GeSi7 (#121), +3% biaxial strain in the (001) plane by HSE06 -> computed smallest direct gap 0.829 eV
KBaAs (#216), on the lattice of KBaP by DD-r²SCANH -> computed smallest direct gap 2.262 eV
AgPbAlTe3 (#8) by r²SCAN0 -> computed smallest direct gap 2.559 eV
CdZnTe2 (#25), -2% biaxial strain in the (001) plane by RS-DDH -> computed smallest direct gap 1.695 eV
CsMgP (P4/nmm) by HSE06 -> computed smallest direct gap 2.037 eV
InNbO4 (#13), +4.5% shear strain between [100] and [010] by TASK -> computed smallest direct gap 4.513 eV
Zn2Ge2P2SbAs (#1), +1.6% biaxial strain in the (001) plane by DD-RSH-CAM+SOC -> computed smallest direct gap 0.952 eV
Ag2AlAsS4 (#1), +1.6% biaxial strain in the (001) plane by LDA -> computed smallest direct gap 1.265 eV